First-principles data

ωB97X-D3(BJ) gives the prereaction complex for the ligand exchange Al(CH3)2Cl(g) + SiH2Cl2(g) → AlH(CH3)Cl(g) + SiHCl2CH3(g) (multiplicity: singlet) a r_Al–C (bond cleaved in the reaction) of 1.94 angstrom, an Al–C Mayer BO (bond cleaved in the reaction) of 1.10, a r_Si–H (bond cleaved in the reaction) of 1.47 angstrom, a Si–H Mayer BO (bond cleaved in the reaction) of 0.95, a d(Al–H) for the bond formed by the reaction of 3.44 angstrom and a Mayer bond order (MBO) of the Al–H bond created during the reaction of 0.00.
transition-state theory on optB88-vdW//r²SCAN+rVV10 predicts that the reaction O-H* + HfCl4 → O-HfCl3* + HCl at a full inhibitor layer of trimethoxy(propyl)silane (bound by Si(nPr)(OMe)3 + H* → SiC5H13O2* + CH4O; 1.6 per nm²), less one molecule per cell, on amorphous Ta2O5 with 4.7 OH/nm² (lateral cell area 1.27 nm², under 10 Pa of gas) (remark: not checked against measurements; one patch of a glass that a learned potential made; the slab has a lower form; with estimated vibrations) has an Arrhenius activation energy for reaction from the adsorbed state (250 °C) of 0.55 eV, a log10 of the first-order rate constant for reaction of the adsorbed species, in s⁻¹, at 250 °C of 7.9 and a log10 of the reaction probability at 250 °C of 0.0.
r²SCAN+rVV10 gives Hf0.5Zr0.5O2, tetragonal, S.G. P42/nmc, 3.12% of cation sites occupied by C (fully relaxed Zr16Hf15CO64 supercell, one special quasi-random structure) (remark: not checked against measurements; the tetragonal cell is distorted, and is tetragonal only on average) a short lattice constant of the pseudocubic cell of 5.074 angstrom, a middle pseudocubic lattice parameter of 5.082 angstrom and a length of the longest pseudocubic cell edge of 5.203 angstrom.
r²SCAN+rVV10 predicts that the reaction Cl* + H* → HCl(g) (recombinative desorption) at neighbouring atoms of two dimers in one row (Si-Cl and Si-H) on otherwise clean Si0.5Ge0.5(001)-2×1, strained to the lattice of Si (−2.0%) (2.36 nm² cell) (remark: not checked against measurements; one random arrangement of the alloy) has a reaction energy to the separated products of 2.65 eV, a pre-desorption reaction energy (to adsorbed products) of 2.24 eV and a desorption energy of the gas-phase product of 0.41 eV.
r²SCAN with HSE06 band edges + a polaron self-interaction correction gives a Pb_Si center in quartz (SiO2) (space group P3_221, No. 154) (dopant-favourable growth limit, (Δμ_Pb, Δμ_Si) = (-1.69, -6.86) eV with respect to the elements) (remark: not converged with the cell's size; not checked against measurements) an E_f(q = +1, EF = E_VBM) of 1.57 eV.
a collision-limit estimate on CCSD(T)//PBE0-D3(BJ) predicts that the gas-phase reaction Cu(acac)(CO) → Cu(acac) + CO (acac: acetylacetonato) (remark: not checked against measurements) has an upper-limit estimate of log10(k∞ / s⁻¹) at T = 200 °C of 1.1, an upper-limit estimate of log10(k∞ / s⁻¹) at T = 300 °C of 4.0 and an upper-limit estimate of log10(k∞ / s⁻¹) at T = 400 °C of 6.0.
ωB97M-V//ωB97X-D3(BJ) gives cleavage of free Co(SiCl3)(CO)4⁺ into Co(SiCl3)(CO)3 and CO with the charge remaining on Co(SiCl3)(CO)3 (remark: not checked against measurements; far from the other functionals; the double hybrid and the other functionals disagree) a dissociation energy D_0 of 0.76 eV.
r²SCAN+rVV10 with spin–orbit coupling gives N2 on Te's site in free-standing monolayer 2H-MoTe2 (remark: such values missed their lab check) a double donor level (2+/+) above Ev of -0.41 eV, a double donor level (2+/+) below Ec of 1.45 eV, a CTL (+2/+1) w.r.t. vacuum of -5.36 eV, a donor level (+/0) above Ev of 0.17 eV, a donor level (+/0) below Ec of 0.87 eV and a CTL (+1/0) w.r.t. vacuum of -4.78 eV.
B2GP-PLYP-D3(BJ)//ωB97X-D3(BJ) predicts that the gas-phase dissociative ionization e⁻ + MoO2(acac)2 → MoO2(acac) + acac⁺ (rearranged) + 2 e⁻ (acac: acetylacetonato) (remark: not checked against measurements) has a 0 K thermochemical threshold energy of 11.88 eV.
ωB97M-V/SMD//B3LYP-D4 with no outer waters and a literature proton hydration energy gives [Ta(HPO4)(OH)3(H2O)2] = [Ta(HPO4)(OH)4(H2O)]⁻ + H⁺ in aqueous solution (ligand, in any protonation state: phosphate) (remark: this method missed its lab check; the method's mean absolute error on like measurements is 4.1 log units) a pKa (25 °C) of -0.3 and a standard reaction Gibbs energy at 25 °C of -1.8 kJ/mol.
PBE0-D4//rev-vdW-DF2 predicts that gaseous ZrF4 in the saturated vapor over solid ZrF4 (framework structure, space group P42/m, 8 formula units per primitive cell) (remark: the same calculation in rev-vdW-DF2 missed its lab check on differences between like compounds; melting and decomposition are ignored) has a mole fraction in the saturated vapor at a total pressure of 1 Torr of 1.
PBE0-D3(BJ)//ωB97X-D3(BJ) predicts that gas-phase BCl2(O2CH) fragmenting into BCl(O2CH) and atomic chlorine (remark: not checked against measurements) has a D_0 of 4.27 eV.
r2SCAN meta-GGA gives an H atom (neighbours Zn at 1.64 Å (which has 3 O), In at 1.95 Å (5 O); nearest O at 2.73 and 2.74 Å) at an O vacancy holding one H (charge +1; as H on metal; the missing O was bonded to 2 In and 1 Zn; nearest metals Zn at 1.8 Å, In at 2.1 Å, Zn at 2.7 Å, In at 2.7 Å and Zn at 2.9 Å) in amorphous indium-zinc oxide (1:3 In:Zn) (remark: such values missed their lab check, which had only other elements; a learned potential made the glass; includes a lasting rearrangement of the glass) a nuclear quadrupole coupling constant C_Q of ²H of 0.075 MHz and an electric-field-gradient (EFG) asymmetry η of 0.08.
r2SCAN meta-GGA gives an interstitial vanadium atom in diamond-cubic Ge (space group Fd-3m, No. 227) (total spin moment of 3 μB in the +2 charge state and 4 μB in the +1 charge state) a configuration coordinate displacement ΔQ for the +2/+1 transition of 0.62 amu^½ Å and a maximum atomic displacement between charge states +2 and +1 of 0.01 angstrom.
optB88-vdW//rev-vdW-DF2 predicts that an adlayer of IrCp on Ir(111) (1.61 nm² cell) (remark: not checked against measurements) has an average formation energy per adsorbed species at 0.6 per square nanometre, referred to solid iridium and the gases CH4 and H2 of 4.82 eV, an average formation energy per adsorbed species at 1.2 per square nanometre, referred to solid iridium and the gases CH4 and H2 of 4.91 eV, an average formation energy per adsorbed species at 1.9 per square nanometre, referred to solid iridium and the gases CH4 and H2 of 4.98 eV, an average formation energy per adsorbed species at 2.5 per square nanometre, referred to solid iridium and the gases CH4 and H2 of 5.03 eV, an average formation energy per adsorbed species at 3.1 per square nanometre, referred to solid iridium and the gases CH4 and H2 of 5.08 eV and an average formation energy per adsorbed species at 3.7 per square nanometre, referred to solid iridium and the gases CH4 and H2 of 5.22 eV.
r²SCAN+rVV10 gives one NO molecule in FSG (SiOF) with 7 at.% F (modeled as Si36F8O68) (in the ring of 8 Si and 8 O forming one cell's limiting constriction, whose centre lies 2.41 Å from the nearest atom of the undistorted network, shortest contact 2.66 Å for N···O) (remark: the glass is a bond-switching model; the search can miss sites where the gas takes an electron or reacts) a hop length of 4.0 angstrom, a largest net atomic displacement in the glass network on barrier crossing of 0.3 angstrom, a saddle-point energy of that single hop relative to its higher-energy endpoint (lower-precision settings) of 0.10 eV and a migration energy Em for that individual jump from its deeper side, computed with coarser settings of 0.42 eV.